DFT results

Zn4CdSTe4 [Imm2]
functional: PBE
volume: 28.5 Å³/atom